DFT results

compound & system & functional & remark & NQCC C_Q for ¹⁷O [MHz] \\
\hline
a-InGaZnO₄ at a low density of 4.75 g/cm³ & O atom (bonded to 1 In, 1 Ga and 1 Zn; 3.94 Å from the defect) at an O vacancy holding two H (charge +2; as one H on metal and a hydroxyl; the missing O was bonded to 2 In, 1 Ga and 1 Zn; nearest metals Zn at 2.0 Å, Ga at 2.1 Å, In at 2.6 Å, In at 2.7 Å and Ga at 3.3 Å) & HSE06 on r2SCAN geometries & such values missed their lab check; a learned potential made the glass & 5.86 \\